First-principles data

At the harmonic transition-state theory on rev-vdW-DF2 level, the elementary step BH2OH* + * → BHOH* + H* on W(110) (remark: this method missed its lab check on barriers) shows a lg(k_fwd/s⁻¹) at 200 °C of 10.9, a lg(k_fwd/s⁻¹) at 300 °C of 11.4, a lg(k_fwd/s⁻¹) at 400 °C of 11.8, a log₁₀(k_−1/s⁻¹), reverse step, per site with θ = 1 for each reacting adsorbate, T = 300 °C of 8.7 and a log10 of the reaction probability per gas-surface collision at 300 °C of 0.0.

At the LDA on r²SCAN+rVV10 geometries level, Y on the Hf sublattice at the 180° domain boundary on (110) in polar orthorhombic Hf0.5Zr0.5O2 (Pca2_1, No. 29) (with the tetragonal pattern reversed and the polar layers in register, cations ordered in planes that alternate along c, charge -1, defect at (0, 0, 0) of the non-polar parent's cell, one defect per 74 Å² of wall, wall moving with oxygen crossing the cation plane) (remark: not checked against measurements; depends on the cell's width) shows a domain-wall motion barrier without the defect, for the same wall area of 0.257 eV.

At the DFT-r2SCAN level, a Zn atom (bonded to 4 O; 3.76 Å from the defect) at an O vacancy (charge 0; the missing O was bonded to 4 Zn; nearest metals Zn at 1.5 Å, Zn at 1.5 Å, Zn at 1.8 Å, Ga at 2.9 Å and Zn at 3.0 Å) in amorphous Ga-Zn oxide (Ga:Zn = 1:2) (remark: such values missed their lab check; a learned potential made the glass) shows a ⁶⁷Zn C_Q of -9.0 MHz and an electric-field-gradient (EFG) asymmetry η of 0.54.

At the LC-ωPBE-D3(BJ)/SMD//B3LYP-D4 level, the aqueous cleavage of the Si-O bond of Si(CH3)3-OSi(OH)3 (a cluster model of a silylated oxide or low-k film) by F⁻ with NH4⁺ (3 further explicit waters, etchant at 1 mol/L, its parts already together, associative path) (remark: this method missed its lab check) shows an effective activation Gibbs energy at 25 °C (maximum rise above the lowest preceding minimum, reactants included) of 95.5 kJ mol⁻¹ and a log10 of the per-bond transition state theory rate in s⁻¹ at 25 °C with 1 M preformed etchant complex of -3.9.